Simulation summary

Calculations on a Ga atom (bonded to 5 O; 3.55 Å from the defect) at an O vacancy holding two H (charge +2; as one H on metal and a hydroxyl; the missing O was bonded to 1 In, 1 Ga and 2 Zn; nearest metals Ga at 1.8 Å, In at 2.1 Å, Zn at 2.4 Å, Zn at 2.5 Å and In at 3.5 Å) in amorphous phase of InGaZnO4 (270 K/ps quench) with r2SCAN (remark: such values missed their lab check; a learned potential made the glass) yield a ⁷¹Ga quadrupolar coupling constant C_Q of 10.6 MHz and a quadrupolar asymmetry of 0.42.